DFT results

| crystal | symmetry | case | method | remark | result |
|---|---|---|---|---|---|
| rhombohedral LiOsO3 | R-3c, rhombohedral | +3% equibiaxial strain in (10-10) | GGA-PBE | - | volume 10.4 Å³/atom |
| rhombohedral NiBr2 | R-3m, rhombohedral | +2.4% equibiaxial strain in (0001) | PBE+D3(BJ) | - | strain normal to the (0001) plane -1.551 % |
| monoclinic In3AlN4 | Pm, monoclinic | - | GW (G0W0 from PBE) | - | theoretical band gap 0.92 eV |
| Al2PAs | R3m | - | GGA-PBEsol | - | elastic constant C13 42.17 GPa; elastic constant C33 153.4 GPa; elastic constant C44 37.32 GPa; Poisson's ratio (Hill average) 0.273; Vickers hardness (empirical estimate) 6.416 GPa; longitudinal speed of sound in a polycrystal 6.660 km/s |
| cubic AuSn2 | Fm-3m, cubic | - | PET-MAD-S 1.6 (machine-learned potential) | without LO-TO splitting | highest zone-center phonon 111 cm-1 |
| hexagonal GeC | P63/mmc, hexagonal | - | GGA-PBE | - | theoretical smallest direct gap 0.343 eV |
| monoclinic Cd2TeSe | Cm, monoclinic | -1.5% strain applied along the [010] axis | GGA-PBE | - | theoretical band gap 0.37 eV |
| monoclinic In2GaAlP2As2 | Cm, monoclinic | - | PBE+D3(BJ) | doubtful: it includes the strain energy of another functional's geometry | energy relative to the Pm order with 62% unlike pairs 5.724 meV/atom |